Simulation summary

Compound, Space group, Case, Functional, Result
Ti₂NO, R3̄m, "neutral point defect V_N, 28-atom cell", DFT (PBEsol), "near-Fermi-level density of states (DOS, window half-width ≈ 0.4 eV) 0.520 states/eV per atom"
TaRu, R3̄m, "point defect Sc_Ta, 1 in 16", DFT (PBEsol), "near-Fermi-level density of states (DOS, window half-width ≈ 0.4 eV) 1.009 states/eV per atom"
ullmannite (nickel antimony sulfide), -, "point defect Pb_Sb, 25% Pb", DFT (PBEsol), "near-Fermi-level density of states (DOS, window half-width ≈ 0.4 eV) 0.464 states/eV per atom"
TiSnTaS6, P3m1, "neutral Ti interstitial, 36-atom cell", SCAN, "near-Fermi-level density of states (DOS, window half-width ≈ 0.4 eV) 0.428 states/eV per atom"
Si6C5Ge, P1, -, DFT (LDA), "near-Fermi-level density of states (DOS, window half-width ≈ 0.4 eV) 0.078 states/eV per atom"
CoPtNi₂Si₄, Pm, -, DFT (r2SCAN), "near-Fermi-level density of states (DOS, window half-width ≈ 0.4 eV) 0.275 states/eV per atom"
Si₂CGe, R3m, "neutral point defect V_C, 28-atom cell", DFT (LDA), "near-Fermi-level density of states (DOS, window half-width ≈ 0.4 eV) 0.178 states/eV per atom"
CsMn₂P₂, I4/mmm, "point defect Cu_Mn, 25% Cu", SCAN, "near-Fermi-level density of states (DOS, window half-width ≈ 0.4 eV) 0.368 states/eV per atom; spin polarisation near the Fermi level 38.03 %; net spin magnetisation per cell 6.024 μ_B; maximum local spin moment 3.234 μ_B"